Simulation summary

## Ca2YO3 (Immm)
linear response in r2SCAN results
dimensionless e-ph coupling constant: 0.38

## AgAlSnSe4 (I-4)
r2SCAN+rVV10 results
r2SCAN phonon thermal conductivity in the a direction at 300 K from Boltzmann transport theory: 1.94 W/(m K)
κ_ph(300 K) parallel to b from the Peierls–Boltzmann equation at the r²SCAN level: 1.94 W/(m K)
c-axis lattice thermal conductivity at 300 K from the Boltzmann transport equation with r2SCAN: 2.10 W/(m K)
Λ at κ_cum/κ_L = 0.5 (r2SCAN phonon BTE, 300 K): 58.9 nm
isotopically pure average lattice thermal conductivity at 300 K (r2SCAN, BTE): 2.01 W/(m K)
4-phonon to total scattering rate ratio for heat-carrying modes (phonon BTE, r2SCAN, 300 K): 18.9 %

## CaTiF6 (Fm-3m)
PBEsol, with the gap widened to HSE06's results
ε_∞ (scissor-corrected to the HSE06 gap): 2.0
static dielectric constant ε_0 with a scissor correction to the HSE06 gap: 6.4

## LaYO2(O2) (P21/m), temperature: 300
Boltzmann equation in r2SCAN results
κ_l,avg (300 K, phonon BTE, r2SCAN): 6.72 W/(m K)
minimum principal component of κ_ph(300 K) from the BTE at the r²SCAN level: 5.02 W/(m K)
κ_L anisotropy (max/min) at 300 K from the r²SCAN phonon BTE: 1.59
mean fractional phonon linewidth ⟨Γ/ω⟩ at T = 300 K from r²SCAN: 2.0 %
wave-like tunneling fraction of the lattice thermal conductivity at 300 K calculated with r2SCAN: 4.49 %

## Mg2HgZnSe4 (I-42m), temperature: 300, mass of: Zn, mass: 112.4
Boltzmann equation in r2SCAN+rVV10, with Zn's mass set to 112.4 results
directionally averaged κ_L at 300 K from the r2SCAN phonon BTE with one element's mass altered: 2.30 W/(m K)
phonon thermal conductivity κ_ph in the highest-κ direction at 300 K, from the Boltzmann equation with r2SCAN and a modified mass for one element: 2.58 W/(m K)
lattice thermal conductivity along the least conductive direction at 300 K (BTE, r2SCAN, one element's atomic mass modified): 1.75 W/(m K)
κ_L,max/κ_L,min at 300 K (r²SCAN, BTE, mass of one element modified): 1.48
r2SCAN BTE isotope-pure κ_ph at T = 300 K, averaged over directions, with one element assigned a different mass: 2.35 W/(m K)
average phonon linewidth-to-frequency ratio at 300 K from the r2SCAN Boltzmann transport equation with the mass of one element modified: 2.04 %

## Sc4Pt3Ga (R-3m)
r2SCAN, for the best-conducting or the mean polarisation results
remark: above a zero of ε1 at 2.34 eV that is too damped to count
first plasmon energy E_p (best-conducting or mean polarisation): 13.03 eV

## (100)-oriented Ta3Ga2 surface (P4/mbm)
DFT-r2SCAN results
E_vac − E_F: 4.06 eV

## BaCu2Ge (R-3m)
DFT-r2SCAN results
shear modulus: 26 GPa
Young's modulus E: 69 GPa

## Ag2CdSnSeS3 (Cm)
r2SCAN+rVV10 results
remark: without LO-TO splitting
highest phonon wavenumber at q = 0 (without LO–TO splitting): 337 cm^-1

## Ca3CdO4 (Pmmn)
DFT-r2SCAN results
r2SCAN phonon thermal conductivity in the a direction at 300 K from Boltzmann transport theory: 24.60 W/(m K)
κ_ph(300 K) parallel to b from the Peierls–Boltzmann equation at the r²SCAN level: 10.21 W/(m K)
c-axis lattice thermal conductivity at 300 K from the Boltzmann transport equation with r2SCAN: 8.89 W/(m K)
Λ at κ_cum/κ_L = 0.5 (r2SCAN phonon BTE, 300 K): 128.3 nm
isotopically pure average lattice thermal conductivity at 300 K (r2SCAN, BTE): 14.77 W/(m K)
4-phonon to total scattering rate ratio for heat-carrying modes (phonon BTE, r2SCAN, 300 K): 7.3 %

## Sc6RuTe2 (P-62m)
r2SCAN, with a core hole results
mean Sc 2p3/2 BE (with core hole): 398.55 eV
maximum Sc 2p3/2 BE difference between sites: 0.40 eV

## (001)-oriented Ti4NbN4 surface (I4/m)
DFT-r2SCAN results
surface formation energy: 1.64 J m⁻²